DFT results

According to DFT-LDA, MoHfCa2O6 (Fm-3m, cubic) has a density of states within about 0.2 eV of the Fermi energy of 0.379 states/eV per atom.

According to GGA-PBEsol, MnHfC (P-62m, hexagonal) has a cell volume per atom of 11.0 Å³ per atom.

According to GGA-PBEsol, AlCd2AgS4 (Ama2, orthorhombic) has a directionally averaged hole effective mass (harmonic mean) of 0.388 m_e and a ΔE relative to the I-42m configuration of 57.11 meV/atom.

According to HSE, gallium bismide (Pm-3m, cubic) (remark: doubtful: it includes the strain energy of another functional's geometry) has a heat of formation of 0.16 eV per atom.

According to r²SCAN, Cu3Ru2Mo3 (R32, rhombohedral) has a heat of formation of 0.25 eV per atom.

According to MACE-MPA-0 (machine-learned potential), Fe7TiZr (Cm, monoclinic) has a bulk modulus B of 156 GPa.

According to GGA-PBEsol, AgAu3O4 (P-1) (P-1 order with 57% unlike pairs) has a density of states within about 0.4 eV of the Fermi energy of 0.372 states/eV per atom and a configurational energy relative to the ordered P-1 structure containing 46% unlike pairs of -0.596 meV/atom.

According to MACE-MPA-0 (machine-learned potential), YNb2Ru3 (P4/mmm) has a lowest zone-centre optic mode frequency (negative when imaginary) of 68.06 cm-1.

At the EV93 level, yttrium oxytelluride (I4/mmm, tetragonal) (under biaxial strain of +1% in the (110) plane) shows a directionally averaged hole effective mass (harmonic mean) of 0.442 m_e.

According to N12, MoCr4V2Ta (Pmmm, orthorhombic) has a cell volume per atom of 12.9 Å³ per atom.

According to GGA-PBEsol, Pd5MnAl4 (P4/mmm, tetragonal) (remark: not the ground state; doubtful) has a density of states within about 0.2 eV of the Fermi energy of 0.397 states/eV per atom.

At the OFR2 level, InSc2Se (R-3m, rhombohedral) (uniaxial [11-20] strain of +3%) shows a density of states within about 0.2 eV of the Fermi energy of 0.554 states/eV per atom and a mean carrier speed at the Fermi energy of 3.829 10⁵ m/s.